Calculated properties

According to r2SCAN, a F-on-O substitution (F(O)) (site 1 of 2) in Ba2Ir3O9 (space group I23, cubic) (1-in-18 replacement) has a substitutional energy of -1.32 eV.

At the r2SCAN level, a neutral missing Au atom (v(Au)) in Sr2AuZn3 (space group Fmmm, orthorhombic) (36-atom supercell, elemental reference states) shows a formation enthalpy of 1.85 eV.